Simulation summary

| compound | space group | system | functional | remark | change of net moment [μB] |
|---|---|---|---|---|---|
| Y5Si2Bi | I4/mcm, #140 | neutral point defect v_Bi, in the bismuth-rich limit | r2SCAN | ends as Si on Bi's site, 4.5 Å from a vacancy of Si | 0.6 |